- TlAgMgSe$_{2}$ (Cmme): r²SCAN+rVV10 effective mass of holes in the a direction 0.31 m_e, effective mass of holes in the c direction 0.47 m_e, b-axis hole mass m$_{h}$,b 0.85 m_e
- RbNdSe2 (R-3m): r²SCAN+rVV10 effective hole mass parallel to the ab plane 0.54 m_e, effective mass of holes in the c direction 3.0 m_e
- C15H10BrClO3S (P-1): r²SCAN+rVV10 m$_{h}$ at 2° to [100] 2.0 m_e, m*$_{h}$ (14° off [1$\bar{1}$$\bar{1}$]) 24 m_e
- ordered TiI1.5Cl1.5 (Pm): r²SCAN+U+rVV10 b-axis hole mass m$_{h}$,b 1.3 m_e, hole effective mass at 5° from the c* axis 28 m_e
- BaPu(PO$_{4}$)$_{2}$ (C2/m): DFT (r2SCAN) b-axis hole mass m$_{h}$,b 7.5 m_e, m$_{h}$ at 9° to [100] 8.8 m_e, hole effective mass at 9° from the c* axis 12 m_e
- Cd$_{2}$ZnSnF$_{8}$ (Cmmm): DFT (r2SCAN) b-axis hole mass m$_{h}$,b 0.96 m_e, effective mass of holes in the c direction 2.1 m_e, effective mass of holes in the a direction 11 m_e
- Rb2NiCl5 (I4mm): r²SCAN+U+rVV10 effective hole mass parallel to the ab plane 2.5 m_e, effective mass of holes in the c direction 1.7 m_e
- Bi$_{2}$CrPaO$_{6}$ (P1): r²SCAN+U effective hole mass along a direction tilted 2° from the c axis 1.3 m_e, m*$_{h}$ (6° off [1$\bar{1}$0]) 14 m_e